Computed values

When β-Nb₂N(101̄0) surface (space group P3̄1m) (slab thickness = 4.6 Å) is calculated with r2SCAN, the D(E) averaged from about 0.2 eV below to about 0.2 eV above E_F is 0.676 states/eV per atom.